Simulation summary

| crystal | space group | case | method | remark | net magnetic moment [μB per atom] |
|---|---|---|---|---|---|
| Cr3GaC | Cmcm | (110) surface, 5.4 Å film | r2SCAN | doubtful | 0.15 |
| manganese aluminum germanide | No. 62 | (100) facet, 12.4 Å thick film | r2SCAN | - | 0.86 |
| Fe4PtPd2Ni3 | No. 99 | (110) facet, 3.7 Å thick film | PBEsol | - | 1.53 |
| Cu4Pd2Co8NiPt | No. 139 | - | v2-sregTM | - | 1.00 |
| Ni2PtF8 | - | (001) film, about 8 Å thick (on the ordered crystal's own axes), with Br for the outermost F | EV93 | - | 0.36 |
| VPt3S3Se5 | No. 8 | sheet, 1-layer | rVV10 | - | 0.08 |
| SrPb3V2O8 | Amm2 | - | HSE06 | - | 0.14 |
| MnSbTe | No. 156 | sheet, number of layers: 2 | rev-vdW-DF2+SOC | - | 0.93 |